Ga_Hf near the a-HfO$_2$/a-In$_3$GaZn$_2$O$_8$ interface, layer: amorphous HfO$_2$, distance from interface 2: 2.0 Å, bonded atoms: 7 O
functional: DFT-HSE06
remark: one site in one model; a metastable level; involves a charge at which the stack's own anions bond to each other; this method missed its lab check
Fermi level above the amorphous In$_3$GaZn$_2$O$_8$ VBM at which charge states +1 and 0 have equal formation energy: 1.86 eV
E$_{CBM}$(a-In$_3$GaZn$_2$O$_8$) − ε(+1/0): 0.40 eV
Fermi level above the amorphous HfO$_2$ VBM at which charge states +1 and 0 have equal formation energy: 1.80 eV
E$_{CBM}$(a-HfO$_2$) − ε(+1/0): 3.75 eV